Calculated properties

When phosphorus pentaselenide (No. 43) is calculated with MACE-MPA-0 (machine-learned potential) (remark: without LO-TO splitting), the ω$_{max}$(Γ) is 498 cm-1.
We ran PBEsol on Ga$_4$Se$_3$Te$_3$ (No. 6) and found that its atomic volume is 28.0 Å³ per atom.
We ran PBEsol on scandium niobate (No. 115) and found that its lowest optical phonon frequency at Γ (imaginary shown as negative) is -139.8 cm-1 and its average high-frequency dielectric constant is 6.863.
We ran PW91 on PdPtRb$_4$F$_{12}$ (No. 166) and found that its conduction-band effective mass is 5.15 m_0.
We ran PET-OMAD-S (machine-learned potential) on WMo5N6 (P-3m1) and found that its atomic volume is 9.8 Å³ per atom.
We ran r2SCAN on CoNi4Si10 (R-3m) (-2.25% uniaxial strain along [0001]) and found that its avg. transverse strain ε$_T$ is 0.503 %.
When NiPtCoFe (No. 47) ((001) biaxial strain, ε = -1%) is calculated with PBE, the N(E) within ~0.2 eV of E$_F$ is 0.697 states/eV per atom, the avg. Fermi velocity v$_F$ is 3.739 10⁵ m/s, the spin polarization P close to the Fermi level is -44.42 %, the maximum site-projected spin moment is 2.885 μ_B, the strain energy E$_s$ is 2.682 meV/atom and the average in-plane normal stress (+ tensile, − compressive) is -3.297 GPa.
When RbK5Cl6 (C2/m) (+2.25% biaxial strain in the (100) plane) is calculated with LDA, the reciprocal of the direction-averaged inverse hole effective mass is 1.528 m_0.
We ran PBE on Zn4SnGeSi2N8 (P1) (-1% uniaxial strain along [100]) and found that its conduction-band effective mass is 0.22 m_0.
We ran r2SCAN on double perovskite barium nickel tungstate (remark: doubtful) and found that its conduction-band effective mass is 0.89 m_0.
When a sheet of Mo2SSe3 (+2.25% biaxial strain in its plane) is calculated with GFN1-xTB (tight binding), the lowest optical phonon frequency at Γ (imaginary shown as negative) is 88.25 cm-1.
We ran revPBE+D3(BJ) on LuGa2AlSe6 (R3) and found that its calculated electronic band gap is 0.27 eV.